Calculated properties

formula & case & method & remark & ⟨d⟩ of the stretching bonds [angstrom] \\
\hline
Q³ α-cristobalite SiO2(101) surface (4.9 SiOH nm⁻²) & band of the C-H stretch of CH bonded to two C and Mg (5 modes per cell) at the reacting site after the step O-SiMe3* + MgCp2 → O-Mg(C5H5)* + Si(C5H5)Me3 (earlier: SiMe3(NMe2) binds at O-H and loses NMe2 as HNMe2), supercell cross-section 1.6 nm² & DFT (PBEsol) & the product may have lower forms & 1.092 \\